DFT results

Task: estimate the r²SCAN result for Cs2GaH3P4O14 in No. 14 (remark: has imaginary modes).
Answer: frequency of the most unstable phonon mode -424 cm^-1, highest phonon frequency ω_max 2863 cm^-1 and frequency of the uppermost LO branch as q → 0 2863 cm^-1

Q: What does r2SCAN+rVV10 and HSE06 give for CsGdS2 in No. 194?
A: The electronic dielectric constant is 4.54, the ε_ionic is 6.85, the optical refractive index is 2.13, the optical anisotropy Δn is 0.120, the R (below Eg) is 0.131 and the clamped-ion polarisability is 15.1 Å³ per formula unit.

Task: estimate the r²SCAN result for orthorhombic ZnSiO3 pyroxene.
Answer: distance to the convex hull 29 meV/atom, energy of cohesion 5.39 eV atom⁻¹ and ρ_calc 4.24 g/cm^3
As measured, ZnSiO3 (amorphous) has a density of 3.86 g/cm³ (glass).

Task: estimate the r²SCAN result for EuSnF7 in P21 (remark: without LO-TO splitting).
Answer: maximum zone-center phonon frequency (no LO-TO splitting) 629 cm^-1

Task: estimate the r²SCAN result for LaMgAl11O19 in No. 186 (remark: without LO-TO splitting).
Answer: maximum zone-center phonon frequency (no LO-TO splitting) 888 cm^-1

Task: estimate the r2SCAN+U result for Ca2CrNbO6 in No. 14 (at 600 K).
Answer: median free path of the heat carriers 21 nm, median heat-carrier speed 3.9 km s⁻¹ and median τ of heat-carrying phonons 4.0 ps

Q: What does r²SCAN give for SrB2S4 in No. 66 (at 600 K)?
A: The phonon thermal conductivity in the a direction inside one 100 nm grain is 7.9 W m-1 K-1, the κL ∥ b (within one 100 nm grain) is 1.6 W m-1 K-1 and the grain-interior phonon thermal conductivity parallel to c at 100 nm grain size is 1.4 W m-1 K-1.

Task: estimate the r2SCAN+rVV10 result for BaSiS3 in No. 15 (at 300 K).
Answer: 100 × F_cubic/F_harmonic at classical thermal displacements 18, four-phonon scattering as a percentage of all scattering of heat-carrying phonons 8 and coherence contribution to lattice thermal conductivity in percent 13